Task: estimate the r²SCAN+rVV10 result for the reaction C(CH3)3* → H* + CH2C(CH3)2(g) (β-hydride elimination; the group's β H atom goes to the In atom that bore the alkyl) at two bonded surface atoms (In-C(CH3)3 and bare P) on otherwise clean InP(111)A with the 2×2 reconstruction (1.80 nm² cell) (remark: the saddle covers only part of the step).
Answer: H-In distance at the transition state (a bond that the reaction forms) 1.84 Å, C-H distance at the transition state (a bond that the reaction breaks) 1.83 Å, In-C distance at the transition state (a bond that the reaction breaks, shorter of two) 3.65 Å, In-C distance at the transition state (a bond that the reaction breaks, longer of two) 4.13 Å and lower bound on the transition state's imaginary frequency 724 cm-1